Calculated properties

Q: What does r2SCAN give for an O atom (bonded to 2 In and 1 Zn; to 2 In and 2 Zn without the defect; 2.76 Å from the defect) at an O vacancy holding one H (charge -1; as H on metal; the missing O was bonded to 2 In and 1 Zn; nearest metals In at 1.7 Å, Zn at 1.8 Å, In at 2.6 Å, Zn at 2.8 Å and In at 3.0 Å) in amorphous In-Zn-O with In:Zn = 1:5 (remark: such values missed their lab check; a learned potential made the glass; it may ionize in a larger cell; metals trap two of the electrons, and in HSE06 such forms are almost never as stable as charge +1; the sign means little, as η is near 1)?
A: The quadrupole coupling C_Q of ¹⁷O is 2.28 MHz and the field-gradient asymmetry η is 0.95.

Task: estimate the r2SCAN ΔSCF on r2SCAN+rVV10 geometries result for a Zr atom (in C7H12NZr; bonded to H, N and 5 C, and to 2 O of the surface) of the adsorbed product of the step O-Zr(C5H5)(NMe2)2* → O-ZrH(C5H5)(NMe2)* + MeN=CH2 (earlier: ZrCp(NMe2)3 binds at O-H and loses NMe2 as HNMe2) on hydroxylated monoclinic ZrO2(-111), with 4.5 bridging OH per nm² (coverage 0.75 per nm²) (remark: its lab check passed, but had no case like this; its calibration, in a metal, may not carry over; the product may have lower forms; less sure for a transition metal in a compound).
Answer: core-level Zr 3d5/2 binding energy (from the vacuum level of the adsorbate-free surface, calibrated to one measured line) 185.42 eV

Task: estimate the ωB97X-D3(BJ) result for gaseous PtCpMe3⁺ (doublet, cation of: (cyclopentadienyl)trimethylplatinum).
Answer: Hirshfeld charge on the Pt atom 0.58 e, Hirshfeld charge on the cyclopentadienyl ligand 0.36 e, least positive Hirshfeld charge on one methyl ligand 0.00 e, most positive Hirshfeld charge on one methyl ligand 0.05 e, Hirshfeld spin population on the Pt atom 0.31 and Hirshfeld spin population on the cyclopentadienyl ligand 0.51

Q: What does DD-RSH-CAM give for K(i) in HfZrO4 in P21 (ordered alloy) (remark: a lower state may be missing; the carriers may be the host's own; a further charge may be stable; this method missed its lab check)?
A: The highest stable charge is 1 e and the lowest stable charge is 0.00 e.

Q: What does r2SCAN give for an added Co atom in a-Nb2O5 (charge q = +2, average of all cells) (remark: not checked against measurements; a learned potential made the glass)?
A: The barrier to migrate 10 Å from its lowest site is 1.39 eV.

Q: What does ωB97M-V with measured sublimation enthalpies give for the reaction CoCp(CO)2(g) + 6 O2(g) → Co(s) + 7 CO2(g) + 5/2 H2(g) (remark: this method missed its lab check)?
A: The reaction enthalpy at 298 K is -27.10 eV.

Q: What does PW6B95-D3(BJ)//ωB97X-D3(BJ) give for the gas-phase ligand exchange Cu(dmap)2 + SiH2Cl2 → CuH(dmap) + SiHCl2OCH(CH2N(CH3)2)(CH3) (dmap: 1-dimethylamino-2-propoxide) (remark: not checked against measurements)?
A: The transition-state enthalpy at 298 K (relative to the separated reactants, doublet path, step 1 of 2) is -50.7 kJ/mol.

Task: estimate the DD-RSH-CAM result for Re on Al's site in InAl7N8 in Cm (an ordered alloy, on the 4b site with 4 N neighbours at a mean 1.90 Å).
Answer: highest stable charge 4 e and lowest stable charge -1 e

Q: What does r2SCAN+rVV10 give for the short-circuited TiN(111)/Pca2_1-Hf0.5Zr0.5O2(001)/TiN(111) heterostructure with each electrode terminated by its Ti plane (8 cation planes thick, ordered alloy, rock-salt TiN strained to fit the film, abrupt single-domain model, polarization counted from cubic fluorite, polarized from bottom to top, with one added O atom between cation planes 5 and 6 from the bottom, one per 79 Å², neutral cell, planes counted from the interface that the polarization points away from) (remark: not checked against measurements; the added atom left the layer that it was put in; the film became distorted at an interface)?
A: The mean cation Bader charge in cation plane 7 is 2.64 e and the mean cation Bader charge in cation plane 8 is 1.98 e.

Task: estimate the RPBE on r2SCAN geometries result for antimony diffusion via vacancies in hexagonal NbSi2 in P6222 (on the Si sublattice, in a pair with one Si vacancy) (remark: the same calculation in r2SCAN missed its lab check).
Answer: activation energy of diffusion at a fixed vacancy concentration 0.51 eV

Task: estimate the PBE0-D3(BJ) on r2SCAN+rVV10 geometries result for the reaction Al-N + NH3 → Al-NH2 + H-N of one molecule with one Al-N bond in vitreous Al3O3N (for a single site chosen for its low-energy transition state, bond length 2.04 Å, the Al under attack bound to 1 O and 3 N and the departing N to 4 Al, Al–N–Al angles to the bond 107°, 110° and 112°) (remark: the same calculation in r2SCAN+rVV10 missed its lab check on reaction energies; a learned potential made the glass; other bonds change too; the search is unsure in glasses with a metal).
Answer: reaction energy (from the free gas and the empty glass, negative if favourable) -0.11 eV

Q: What does HSE06 give for Ir(Si) in zincblende SiGe in F-43m (an ordered alloy, charge 0, spin 1/2, about C3v symmetry, nucleus: Si with 4 Ge at 2.40 Å, 7.78 Å from the atom with the most spin, mean of 3 alike)?
A: The net spin on the atom (in its Voronoi cell) is 0.010 electrons, the net s spin on the atom (in its PAW sphere) is 0.001 electrons and the net p spin on the atom (in its PAW sphere) is 0.004 electrons.